Computed values

ZnTe (F-43m), C on Te's site, charge -2 by DFT-HSE06 → interatomic separation r(C-Zn) for the 4 Zn atoms closest to C 1.98 Å, force constant k of the C–Zn stretch (4 nearest Zn atoms) 8.5 eV/Å²